First-principles data

[r²SCAN+rVV10] Pca2₁ ZrO2 with 25% Ce on the cation sites, no applied stress, random alloy modelled by one Zr24Ce8O64 SQS, single-domain, axis convention: 1 the longest axis, 3 parallel to P on the fluorite-referenced branch (remark: not checked against measurements; the polar phase is strongly distorted; functionals disagree widely): piezoelectric strain constant d33 = -2.6 pm/V, effective d33,f of a film clamped by its substrate, along c = -2.52 pm/V
[HSE06 on r²SCAN geometries] densified a-SiO2 with one extra Zn atom, averaged over the lowest-energy site in each cell (remark: not checked against measurements; the glass is a bond-switching model): E(+2/0) - E_VBM = 3.60 eV
[r²SCAN+rVV10] tetragonal PbTiO3(001) thin film (space group P4mm) with vanadium (001) top and bottom electrodes shorted together, 17 cation planes thick, ending in TiO2, bcc V strained to fit the film, abrupt single-domain model, planes counted from the interface that the polarization points away from (remark: not checked against measurements; the electrode is strained by up to 7.9%): out-of-plane polar cation–anion displacement in cation layer 13 = 0.29 Å, out-of-plane polar cation–anion displacement in cation layer 14 = 0.36 Å, out-of-plane polar cation–anion displacement in cation layer 15 = 0.24 Å, out-of-plane polar cation–anion displacement in cation layer 16 = 0.30 Å, out-of-plane polar cation–anion displacement in cation layer 17 = 0.10 Å
[HSE06-D3//r²SCAN+rVV10] TiCl4 adsorbed on hydroxylated wurtzite ZnO(10-10), with 3.0 terminal OH, 3.0 bridging OH and 3.0 H2O per nm², coverage 0.75 per nm², intact (remark: not checked against measurements; partly dissociated, with a bond stretched by over 18%; a bond of the surface opens): adsorption energy, defined as E(adsorbate/surface) − E(surface) − E(free adsorbate) = -2.15 eV
[RPBE//rev-vdW-DF2] orthorhombic Rh2Si [Pnma], (001)-oriented surface, outer planes as cut: Rh/Rh/Si/Rh at depths of 0.0/1.0/1.3/2.0 Å, axes: 5.5 × 3.9 × 7.4 Å (remark: not checked against measurements): work function = 4.14 eV
[ωB97M-V/C-PCM//B3LYP-D4] aqueous cleavage of the Si-O bond of C6H18O3Si3 (SMILES C[Si]1(C)O[Si](C)(C)[O:2][Si:1](C)(C)O1, between its mapped atoms) by acid hydrolysis with H3O⁺, explicit solvation by 3 further H2O, 1 mol dm⁻³ etchant, associative mechanism as an alternative to the lowest route found (remark: this method missed its lab check; probably too high, as the hydronium must stay beside the bond): Δ‡G at 25 °C (greatest increase from the reactants or any preceding local minimum) = 93.9 kJ/mol
[rev-vdW-DF2] CHCCHCCCHCHO + O → CHCCHCCCHCO + OH reaction with all species adsorbed on Ru(10-11) (remark: this method missed its lab check; a lower path, on which other bonds change too, may exist; the barrier may be far too high, as the path may not begin at the reactant's lowest pose): activation energy E_a (reference: reactants adsorbed separately) = 1.71 eV
[rev-vdW-DF2//r²SCAN+rVV10] initially bare m-ZrO2(-111) at an oxygen replacement density of 0.8 nm⁻², with 2 Br taking the place of each O, 1.33 nm² supercell: shift of the vacuum level from the unmodified surface, relative to the potential deep in the slab = 0.41 eV
[ωB97M-V with measured sublimation enthalpies] reaction Rh(acac)(cod)(g) + 11 O2(g) → Rh(s) + 11 CO2(g) + 2 CO(g) + 19/2 H2(g), acac: acetylacetonate, cod: 1,5-cyclooctadiene (remark: this method missed its lab check): enthalpy of reaction at 298 K = -43.23 eV
[LAK on r²SCAN geometries] amorphous In-Ga-Zn-O (In:Ga:Zn = 2:1:2), O atom (neighbours Ga at 1.79 Å (which has 4 O), In at 2.10 Å (5 O), In at 2.10 Å (5 O); 2.12 Å from the defect) at an O vacancy (charge +1; the missing O was bonded to 2 In, 1 Ga and 1 Zn; nearest metals Zn at 1.9 Å, In at 2.2 Å, Ga at 2.4 Å, In at 2.6 Å and Zn at 3.1 Å) (remark: a learned potential made the glass; it may ionize in a larger cell; this form is never the stable one in HSE06): integrated s spin density within the atom's PAW sphere = 0.005 electrons, l = 1 projected spin population in the atom's PAW augmentation sphere = 0.035 electrons
[r²SCAN-D4/SMD//B3LYP-D4 with no outer waters] aqueous conversion of [NbO(OH)(H2O)4]²⁺ (distorted octahedral, singlet) to [NbO(OH)(H2O)5]²⁺ (pentagonal bipyramidal, singlet), stoichiometry completed with H₂O(l) (remark: not checked against measurements): standard Gibbs free energy change at 25 °C = 10.2 kJ/mol
[r²SCAN+rVV10] a free-standing (111) film of 5 cation layers cut from monoclinic (P21/c) HfO2, with 4 × (O added as a peroxide) on each face per 49 Å² cell (remark: not checked against measurements; the k-mesh can miss a band edge): EA (bulk band edge, mean of both faces) = 3.91 eV